At the vdW-DF-cx level, an In substitutional on Si in ordered Si₀.₁₂₅Ge₀.₈₇₅ [P3m1] (sublattice concentration 1/4) (remark: doubtful: it includes the strain energy of another functional's geometry) shows a substitutional energy of 0.60 eV. At the GGA-PBE level, PdSe2 [Pa-3] shows a density of states N(E) averaged over approximately E_F ± 0.4 eV of 0.563 states/eV per atom. At the r²SCAN level, GaInScN₃ [P3m1] shows a theoretical widest DOS gap near the Fermi level E_F of 2.139 eV and a theoretical energy of the lowest unoccupied state relative to the highest occupied state of 2.139 eV. According to r²SCAN, AlIn₄P₂As₃(112̄0) surface [R3m] (6.4 Å thick layer) has an IP of 5.37 eV.